Calculated properties

r2SCAN+rVV10//rev-vdW-DF2 predicts that the reaction RuOF4(g) + 3 HCOOH(g) → Ru(s) + 3 CO2(g) + H2O(g) + 4 HF(g) (remark: this method missed its lab check, putting depositions too far uphill) has a reaction energy without zero-point or thermal corrections of -4.66 eV, a reaction Gibbs energy at 200 °C with all gaseous species at partial pressures of 1 bar of -7.22 eV, a reaction Gibbs energy at 300 °C with all gaseous species at partial pressures of 1 bar of -7.72 eV and a reaction Gibbs energy at 400 °C with all gaseous species at partial pressures of 1 bar of -8.23 eV.
r2SCAN+rVV10//rev-vdW-DF2 gives the reaction MoF6(g) + (CH3)2NNH2(g) → Mo(s) + 2 HCN(g) + 6 HF(g) (remark: this method missed its lab check, putting depositions too far uphill) a reaction energy without zero-point or thermal corrections of 4.96 eV, a reaction Gibbs energy at 200 °C with all gaseous species at partial pressures of 1 bar of 0.36 eV, a reaction Gibbs energy at 300 °C with all gaseous species at partial pressures of 1 bar of -0.51 eV and a reaction Gibbs energy at 400 °C with all gaseous species at partial pressures of 1 bar of -1.39 eV.